Task: estimate the DFT (r2SCAN) result for the (010) surface of Li3YMn2Zr2N6 [Cm].
Answer: surface formation energy 2.08 J m⁻²

Task: estimate the DFT (r2SCAN) result for Lu2ZnO4 [Fddd].
Answer: formation energy per atom -3.09 eV/atom

Q: What does PBEsol+DMFT at 600 K give for cubic Gd$_3$RuO$_6$ (gadolinium ruthenium oxide) [Ia$\bar{3}$, no. 206] (double counting: following, bands: pbesol, kelvin: 600)?
A: The DMFT fractional weight of one magnetic ion species in the states at the poorer gap edge is 84 %.

Task: estimate the DFT (r2SCAN) result for hexagonal Mg$_2$Sc$_2$O$_5$ (magnesium scandium oxide) [P6$_3$/mmc, no. 194].
Answer: calculated VBM–CBM gap 3.23 eV

Task: estimate the DFT (r2SCAN) result for orthorhombic Y$_3$FeC$_4$ (yttrium iron carbide) [Immm, no. 71].
Answer: maximum local magnetic moment 2.68 μ_B, magnetic polarization J 0.00 T, abs((N_↑ − N_↓)/(N_↑ + N_↓)) at E$_F$ 0.00 % and E(lowest non-FM order) − E(FM) -143 meV per magnetic atom

Task: estimate the hybrid DFT (HSE06) result for AgCuAl2S4 [I-4].
Answer: calculated minimum direct band gap 3.04 eV

Task: estimate the DFT (r2SCAN) result for orthorhombic Zr-Fe-Au compound Zr$_5$FeAu$_2$ [Fmmm, no. 69].
Answer: atomic volume 20.1 Å³/atom

Task: estimate the DFT (r2SCAN) result for monoclinic Sc$_2$Ti$_3$N$_6$ (scandium titanium nitride) [C2/m, no. 12].
Answer: formation energy per atom -1.83 eV/atom

Q: What does r²SCAN+rVV10 give for monoclinic W$_2$S$_5$ (tungsten sulfide) [C2/c, no. 15]?
A: The formation energy per atom is -0.43 eV/atom.

Q: What does r²SCAN with spin-orbit coupling in second variation give for tetragonal Ta$_2$Fe$_6$C (tantalum iron carbide) [I4/mmm, no. 139]?
A: The r2SCAN m$_{orb}$ at the site with the largest local moment is 0.054 μ_B.

Q: What does DFT (r2SCAN) give for trigonal Zr$_3$Cd$_2$B$_4$ (zirconium cadmium boride) [P$\bar{3}$m1, no. 164]?
A: The shear modulus μ is 71.3 GPa and the elastic modulus is 182 GPa.

Q: What does r²SCAN+U give for triclinic MgPdV$_2$O$_6$ (magnesium palladium vanadium oxide) [P1, no. 1]?
A: The atomic volume is 10.8 Å³/atom.